First-principles data

formula, symmetry, system, method, remark, result
orthorhombic Cu₃ZnAl₂, Imma, -, DFT-PBEsol, -, formation enthalpy -0.18 eV atom⁻¹
tetragonal RuRh₂, I4/mmm, -, DFT (LDA), -, density of states within about 0.2 eV of the Fermi energy 0.969 states/eV per atom; ⟨vF⟩ 5.524 10⁵ m/s
Sc4SeS3, P63/mmc, "neutral S vacancy (site 2 of 2), 48-atom cell", r2SCAN-L, -, density of states within about 0.4 eV of the Fermi energy 0.520 states/eV per atom
Ga3BN2As2, Cm, -, DFT-r2SCAN, -, density of states within about 0.4 eV of the Fermi energy 0.050 states/eV per atom
PdPbF6, R-3m, -, r2SCAN0, -, calculated band gap Eg 4.44 eV
monoclinic Bi₂InO₄F, C2/m, -, DFT-HSE06, -, calculated band gap Eg 3.46 eV
ZrCuGa, Pnma, "(100) surface, 12.9 Å film", DFT (LDA), -, work function φ 4.87 eV
monoclinic Ca₂Zn₃Al (010) surface, Cm, 8.9 Å slab, DFT (LDA), -, work function φ 3.63 eV
monoclinic FeTa₂S₆, C2/m, "two-dimensional crystal, 1 layer thick", r2SCAN+rVV10, doubtful, work function φ 5.52 eV
orthorhombic TiCo₂NiSi₂, Pmn2₁, -, MACE-MPA-0 (machine-learned potential), -, isotropic shear modulus μ (Hill approximation) 71.72 GPa; Young's modulus E in the Hill approximation 190.1 GPa; Hill-averaged Poisson ratio 0.325; isotropic aggregate VP 6.553 km s⁻¹; polycrystalline shear wave velocity 3.334 km s⁻¹; Debye temperature from elastic constants 485.4 K
MgCd3B8, P6/mmm, -, DFT-PBEsol, -, formation enthalpy 0.36 eV atom⁻¹
orthorhombic Hf₂CrN₃, Immm, "neutral hydrogen at an interstitial site (Hᵢ), periodic cell with 30 atoms", PBEsol+DMFT, -, largest screened d-shell local moment in the paramagnetic phase 2.449 μ_B; largest unscreened (instantaneous) d-shell local moment 2.883 μ_B
monoclinic Ni₂AuCuPb₄, P2/m, -, DFT-PBEsol, -, calculated band gap Eg 0.00 eV
hexagonal BaCuSn, P6̄m2, "neutral copper-on-tin antisite defect (CuSn), periodic cell with 24 atoms", DFT-HSE06, -, density of states within about 0.4 eV of the Fermi energy 0.408 states/eV per atom
MgCdZn3Te5, -, "(010) film, about 9 Å thick (on the ordered crystal's own axes), with Se for the outermost Te", DFT (LDA), -, calculated minimum direct band gap 1.708 eV
LiLa2AuO2Te2, P-4m2, "neutral Au-on-Te antisite, 32-atom cell", mTASK, doubtful, net spin magnetisation per cell 0.333 μ_B; largest on-site spin moment 0.025 μ_B
rhombohedral ScCl, R3̄m, "two-dimensional crystal, 1 layer thick", vdW-DF-C09, -, calculated band gap Eg 0.00 eV
tetragonal LaNi₂BiSb (100) surface, P4/nmm, 6.8 Å slab, MS-PBEl, -, calculated band gap Eg 0.00 eV
orthorhombic ZrGeSeTe₃, Cmc2₁, "two-dimensional crystal, 2-layer-thick film", HSE06+D3, -, calculated band gap Eg 1.32 eV
monoclinic InHBr (001) surface, C2/m, 13.4 Å slab, DFT-r2SCAN, -, calculated minimum direct band gap 2.876 eV
monoclinic Ca₃Ir₂Si₄, C2/m, -, DFT-r2SCAN, -, unit-cell parameter a 11.07 Å; b 4.143 Å; c 8.017 Å
trigonal Ag₄CuIn, P3m1, "neutral indium-site vacancy (VIn), periodic cell with 24 atoms", DFT-HSE06, -, density of states within about 0.4 eV of the Fermi energy 0.263 states/eV per atom
hexagonal Co₃NiCu₂ (112̄0) surface, P6̄m2, 4.9 Å slab, DFT-r2SCAN, -, work function φ 4.46 eV
monoclinic InGa₃Al₂Sb₆, C2, "neutral antimony-on-gallium antisite defect (SbGa) (site 1 of 3), 36-site supercell, all Δμ = 0 relative to the elemental phases", PET-OMat-S (machine-learned potential), -, formation energy E_f 1.40 eV